Computed values

| Formula | Symmetry | System | Functional | Mean electron effective mass [electron masses] |
|---|---|---|---|---|
| HfPtS₄ | P2/m, no. 10 | +1.6% uniaxial deformation along [001] | DFT (LDA) | 0.41 |
| AlCl₃ (aluminium chloride) | R3̄, no. 148 | - | r2SCAN+rVV10 | 1.28 |